Q: What does rev-vdW-DF2 give for an ordered monolayer of the thiol C11H25NS (R-SH → RS* + ½ H2, R = 11-aminoundecyl) on bare Ir(111) (4.49 molecules per nm², 2 per cell) (remark: this kind of calculation missed its lab check; such changes were mostly too negative)?
A: The change in work function after coating (Δφ) is -2.36 eV.

Task: estimate the r2SCAN+rVV10 on rev-vdW-DF2 geometries result for an ordered monolayer of the carboxylic acid C13H10O2 (R-COOH → RCOO* + ½ H2, R = biphenyl-4-yl) on adsorbate-free Al(111) surface (4.15 molecules per square nanometre, with 2 in the computational cell) (remark: this kind of calculation missed its lab check; such changes were mostly too negative; a thicker slab binds a little more weakly).
Answer: change in work function after coating (Δφ) -1.64 eV